Simulation summary

Within r²SCAN molecular dynamics, the recoil ejection of HfCl from the surface of m-HfO$_{2}$($\bar{1}$11) + 0.8 HCl nm⁻² (added to the bare surface) (kick along the outward normal to the group HfCl as a whole with ligands that it shared with its neighbours, which has 6 Hf-O and 2 Cl-Hf bonds to the surface and whose Hf lies 1.82 Å below the highest atom, 1.31 nm² cell at 0 K, one trajectory after a recoil of 22.91 eV, the departing fragment being the kicked atoms with any ligands that hung on them, less any that have broken away) is found to have a force opposing the fragment's departure at 11.8 fs of 6.53 eV/Å, a force opposing the fragment's departure at 23.8 fs of 6.73 eV/Å, a force opposing the fragment's departure at 37.3 fs of 6.22 eV/Å, a force opposing the fragment's departure at 52.3 fs of 5.07 eV/Å, a force opposing the fragment's departure at 68.8 fs of 6.25 eV/Å and a force opposing the fragment's departure at 88.3 fs of 3.54 eV/Å.

The recoil ejection of WO from the surface of initially clean W(110) with 3.5 O atoms added per nm² (kick along the outward normal to the group WO as a whole with ligands that it shared with its neighbours, which has 10 W-W and 2 O-W bonds to the surface and whose W lies 1.15 Å below the highest atom, 0.85 nm² cell at 0 K, one trajectory after a recoil of 11.77 eV, the departing fragment being the kicked atoms with any ligands that hung on them, less any that have broken away) was studied in r²SCAN molecular dynamics, where its force opposing the fragment's departure at 16.03 fs equals 4.72 eV/Å, its force opposing the fragment's departure at 33.18 fs equals 4.35 eV/Å, its force opposing the fragment's departure at 54.18 fs equals 5.25 eV/Å, its force opposing the fragment's departure at 78.18 fs equals 0.53 eV/Å, its force opposing the fragment's departure at 105.16 fs equals 3.59 eV/Å and its force opposing the fragment's departure at 141.16 fs equals 3.36 eV/Å.

Within r²SCAN molecular dynamics, the recoil ejection of ZrCl from the surface of monoclinic ZrO$_{2}$($\bar{1}$11), initially bare, with O replaced by 2 Cl at 3.0 per nm² (kick along the outward normal to the group ZrCl as a whole with ligands that it shared with its neighbours, which has 4 Zr-O, 1 Zr-Cl and 1 Cl-Zr bonds to the surface and whose Zr lies 2.35 Å below the highest atom, 1.33 nm² cell at 0 K, one trajectory after a recoil of 21.91 eV, the departing fragment being the kicked atoms with any ligands that hung on them, less any that have broken away) is found to have a force opposing the fragment's departure at 9.17 fs of 5.71 eV/Å, a force opposing the fragment's departure at 19.05 fs of 6.37 eV/Å, a force opposing the fragment's departure at 29.54 fs of 6.23 eV/Å, a force opposing the fragment's departure at 40.68 fs of 6.35 eV/Å, a force opposing the fragment's departure at 54.04 fs of 5.47 eV/Å and a force opposing the fragment's departure at 70.72 fs of 3.65 eV/Å.

Within r²SCAN molecular dynamics, the recoil ejection of ZnF from the surface of (10$\bar{1}$0) surface of wurtzite ZnO, originally clean, then F-substituted (O replaced by 2 F, 4.5 per nm²) (kick along the outward normal to the group ZnF as a whole with ligands that it shared with its neighbours, which has 1 Zn-O, 4 Zn-F and 1 F-Zn bonds to the surface and whose Zn lies 0.88 Å below the highest atom, 1.34 nm² cell at 0 K, one trajectory after a recoil of 7.219 eV, the departing fragment being the kicked atoms with any ligands that hung on them, less any that have broken away) (remark: may be off, as the trajectory didn't conserve energy well) is found to have a force opposing the fragment's departure at 14.16 fs of 2.06 eV/Å, a force opposing the fragment's departure at 27.95 fs of 1.77 eV/Å, a force opposing the fragment's departure at 42.36 fs of 2.16 eV/Å, a force opposing the fragment's departure at 58.47 fs of 2.69 eV/Å, a force opposing the fragment's departure at 79.42 fs of 1.25 eV/Å and a force opposing the fragment's departure at 100.42 fs of 1.34 eV/Å.